DFT results

## Fe2Sb3 (R-3c), +1.5% biaxial strain in the (0001) plane, other dimensions held
DFT (PBEsol) results
mean distance to the nearest neighbour: 2.526 Å
shortest distance from Fe to its first shell of neighbours: 2.526 Å
longest distance from Fe to its first shell of neighbours: 2.578 Å

## Al2CoNi (Pmma, No. 51), +2% (010) biaxial strain, out-of-plane dimension fixed
DFT (r2SCAN) results
mean distance to the nearest neighbour: 2.481 Å
shortest distance from Co to its first shell of neighbours: 2.472 Å
longest distance from Co to its first shell of neighbours: 2.494 Å

## TeV2 (C2/m, No. 12), fixed Ti2Te cell
DFT (PBEsol) results
remark: doubtful: a control may not isolate what it is meant to, or may not be quite as described
mean distance to the nearest neighbour: 2.553 Å
mean distance from the V site to its first shell of neighbours: 2.810 Å

## O8Sr3Ta2 (R-3m, No. 166), uniaxial [1-100] strain of +2%, laterally clamped
DFT (r2SCAN) results
mean distance to the nearest neighbour: 1.997 Å
shortest distance from O to its first shell of neighbours: 1.837 Å
longest distance from O to its first shell of neighbours: 1.869 Å

## F6In2MnZn (Fm-3m, No. 225), uniaxial [110] strain of -3%, laterally clamped
DFT (PBEsol) results
mean distance to the nearest neighbour: 2.199 Å
shortest distance from Zn to its first shell of neighbours: 2.021 Å
longest distance from Zn to its first shell of neighbours: 2.053 Å

## AlTa4W5 (P4/mmm, No. 123), +2.4% (100) biaxial strain, out-of-plane dimension fixed
DFT (r2SCAN) results
mean distance to the nearest neighbour: 2.811 Å
shortest distance from Al to its first shell of neighbours: 2.727 Å
longest distance from Al to its first shell of neighbours: 3.356 Å

## AtCN (R3m, No. 160), fixed CIN cell
HSE06+D3 results
mean distance to the nearest neighbour: 1.488 Å
mean distance from the At site to its first shell of neighbours: 2.149 Å

## strontium tungstate (I41/amd, No. 141), fixed BaWO4 cell
hybrid DFT (HSE06) results
mean distance to the nearest neighbour: 1.941 Å
mean distance from the Sr site to its 8 nearest neighbours: 2.784 Å

## F3TlYb (Pm-3m, No. 221), fixed CsYbF3 cell
DFT (r2SCAN) results
mean distance to the nearest neighbour: 2.396 Å
mean distance from the Tl site to its 12 nearest neighbours: 3.130 Å

## Al2In2PSb3 (R3m, No. 160), fixed In2Ga2PSb3 cell
DFT (r2SCAN) results
mean distance to the nearest neighbour: 2.625 Å
mean distance from the Al site to its 4 nearest neighbours: 2.637 Å

## CoNi3Si4 (Pmc21), -4.5% biaxial strain in the (001) plane, other dimensions held
DFT (r2SCAN) results
mean distance to the nearest neighbour: 2.209 Å
shortest distance from Ni to its first shell of neighbours: 2.217 Å
longest distance from Ni to its first shell of neighbours: 2.666 Å

## CoGa2MgRh4 (P4/mmm, No. 123), +3.6% [001]/[110] shear strain
DFT (PBEsol) results
mean distance to the nearest neighbour: 2.548 Å
shortest distance from Rh to its first shell of neighbours: 2.533 Å
longest distance from Rh to its first shell of neighbours: 3.107 Å

## TaPdNi2 (P4/mmm), on the lattice of TaFeNi2
DFT (PBEsol) results
mean distance to the nearest neighbour: 2.516 Å
mean distance from the Pd site to its 12 nearest neighbours: 2.560 Å

## orthorhombic lead chloride, +2.25% [010]/[100] shear strain
DFT (r2SCAN) results
mean distance to the nearest neighbour: 2.850 Å
shortest distance from Pb to its first shell of neighbours: 2.830 Å
longest distance from Pb to its first shell of neighbours: 3.134 Å

## AuF5Hg (C2/m, No. 12)
DFT (PBEsol) results
remark: doubtful
mean distance to the nearest neighbour: 2.030 Å
lattice constant b: 4.215 Å
lattice constant c: 6.727 Å
β of the conventional cell: 127.2 °
mean distance from the Au site to its 6 nearest neighbours: 2.121 Å

## MoS8TiW2 (P3m1, No. 156), +1.6% (0001) biaxial strain, out-of-plane dimension fixed
r²SCAN+rVV10 results
mean distance to the nearest neighbour: 2.425 Å
shortest distance from W to its first shell of neighbours: 2.428 Å
longest distance from W to its first shell of neighbours: 2.429 Å